1. Sc₂InSe (R3m): DFT (PBEsol) phonon-limited resistivity at 300 K 48.9 μΩ cm
2. Zr4AuAlN2 (P-6m2): DFT (r2SCAN) phonon-limited resistivity at 300 K 37.6 μΩ cm